Computed values

We ran DFT (PBEsol) on zirconium-site tantalum in tetragonal ZrWO4 in I4_1/amd, tetragonal (1 in 4) and found that its substitution energy is 3.0 eV.

When neutral antisite phosphorus on the gallium sublattice (site 1 of 4) in monoclinic ordered Ga0.5Al0.5P in C2, monoclinic (32-atom cell) is calculated with r2SCAN+D3(BJ) (remark: doubtful), the total magnetization of the cell is 0.222 Bohr magnetons and the max. atomic spin moment ms is 0.032 Bohr magnetons.

When a thin film exposing the (010) face of Pd3Te2 (about 11 Å thick) is calculated with HSE03, the DOS near EF (about ±0.2 eV) is 0.501 states/eV per atom.

When Sc6Ag5Sn in Immm is calculated with vdW-DF2 (remark: doubtful: it includes the strain energy of another functional's geometry), the enthalpy of formation is -0.3 eV per atom.

We ran hybrid DFT (HSE06) on rhombohedral SrIn2SnO6 in R3, rhombohedral and found that its calculated widest gap in the density of states around EF is 3.014 eV and its calculated E_LUMO − E_HOMO is 3.014 eV.

When Ag2In2TeS3 in C2 is calculated with DFT (r2SCAN), the hole effective mass (harmonic mean over directions) is 0.288 mₑ and the excess enthalpy over a mechanical mixture of I-42d AgInTe2 and I-42d AgInS2 is 18.93 meV/atom.

When a neutral tellurium monovacancy in trigonal Pt2AgTe3 in P-3m1, trigonal (36-atom cell) is calculated with r2SCAN+SOC (remark: doubtful: the average over energy may be far from the value at the Fermi level itself, and can even change the other way), the DOS near EF (about ±0.4 eV) is 0.270 states/eV per atom.

We ran SCAN+rVV10 on neutral antisite silicon on the magnesium sublattice (4-fold site) in monoclinic ordered Mg2Sn0.5Si0.5O4 in C2/m, monoclinic (28-atom cell, from the pure elements) (remark: doubtful: it includes the strain energy of another functional's geometry) and found that its E_f is 4.6 eV.

When the (010) surface of BaSr2RhO5 in Immm (5.9 Å film) is calculated with hybrid DFT (HSE06) (remark: doubtful), the electron affinity is 2.9 eV.

We ran HISS on a neutral native yttrium interstitial in monoclinic Y4InS2 in P2_1/m, monoclinic (28-atom cell) and found that its DOS near EF (about ±0.4 eV) is 0.464 states/eV per atom.

We ran DFT (r2SCAN) on silver-site manganese in tetragonal AgAlSiSe4 in I-4, tetragonal (1 in 5) and found that its unit-cell parameter a is 5.774 angstrom, its length of lattice vector c is 10.33 angstrom, its average bond length at the dopant site (4 nearest neighbors) is 2.535 angstrom and its change in average atomic volume is -0.625 %.

When the (100) surface plane of tetragonal LaRhNiSnAs in P4/nmm, tetragonal (8.6 Å film) is calculated with DFT (LDA), the DOS near EF (about ±0.2 eV) is 0.770 states/eV per atom.